DFT results

MoSi2 (I4/mmm), cleavage through a sheet of Sb on Si sites in the (001) plane, C11b structure, 2.44 Sb per nm² or 1 per 4 primitive cells of the plane, neutral cell, cut between atomic planes 1.33 Å apart, with Si outermost on both sides; r²SCAN (remark: not checked against measurements); change in relaxed cleavage energy per antimony atom (energy of segregation from the crystal to the cleaved surface, negative means embrittlement) -2.98 eV; change in relaxed work of separation ΔW_sep/W_sep,0 relative to the pure crystal -23.7 %; relaxed work of separation W_sep (both surfaces combined) 3.76 J/m2